transition-state theory on r2SCAN+rVV10 predicts that the reaction Si-N + H2O → Si-OH + H-N of one molecule with one Si-N bond in amorphous Hf2Si2O5N2 (at one 1.69 Å bond picked for a low transition state, with the attacked Si bonded to 3 O and 1 N, and the leaving N to 1 Si and 3 Hf at angles of 95°, 97° and 138° to the bond) (remark: not checked against measurements; a learned potential made the glass; other bonds change too; the search is unsure in glasses with a metal; the attacked bond doesn't fully break; no tunnelling or back reaction) has a lg r at 400 °C (reaction frequency r per bond in s⁻¹, gas uptake equilibrated at 1 bar) of 4.7 and a lg r at 900 °C (reaction frequency r per bond in s⁻¹, gas uptake equilibrated at 1 bar) of 4.9.
transition-state theory on r2SCAN+rVV10 gives the reaction Si-Si + H2O → Si-OH + H-Si of one molecule with one Si-Si bond in hydrogenated amorphous silicon, with 10% H (modelled as H12Si108) (at one 2.35 Å bond picked as typical, with the attacked Si bonded to 4 Si, and the leaving Si to 4 Si at angles of 98°, 100° and 102° to the bond) (remark: not checked against measurements; a learned potential made the glass; other bonds change too; some cells of the glass have a lower form; the highest of 3 saddles; no tunnelling or back reaction) a lg r at 400 °C (reaction frequency r per bond in s⁻¹, gas uptake equilibrated at 1 bar) of -9.1 and a lg r at 900 °C (reaction frequency r per bond in s⁻¹, gas uptake equilibrated at 1 bar) of -2.8.
transition-state theory on r2SCAN+rVV10 gives the reaction Si-N + NH3 → Si-NH2 + H-N of one molecule with one Si-N bond in non-crystalline Si2N2O (bond selected as typical, Si–N distance 1.75 Å, first shell of 4 N for the attacked Si and 3 Si for the leaving N, Si–N–Si angles involving the bond 90°, 151°) (remark: not checked against measurements; a learned potential made the glass; other bonds change too; the highest of 2 saddles; leaves out any barrier to the bond's final parting; no tunnelling or back reaction) a lg r at 400 °C (reaction frequency r per bond in s⁻¹, gas uptake equilibrated at 1 bar) of -17.9 and a lg r at 900 °C (reaction frequency r per bond in s⁻¹, gas uptake equilibrated at 1 bar) of -8.3.
transition-state theory on r2SCAN+rVV10 predicts that the reaction P-O + NH3 → P-NH2 + H-O of one molecule with one P-O bond in P2O5-SiO2 glass with an atomic ratio Si:P of 8:1 (model composition Si32P4O74) (attack on P in one PO4 unit, breaking a representative 1.56 Å bond to the O that bridges 1 P and 1 Si at 143°) (remark: not checked against measurements; the glass is a bond-switching model; other bonds change too; may be several orders of magnitude too high; the highest of 2 saddles; the H passes by way of another atom; a higher saddle may lie on the way; no tunnelling or back reaction) has a lg r at 25 °C (reaction frequency r per bond in s⁻¹, gas uptake equilibrated at 1 bar) of -20.1.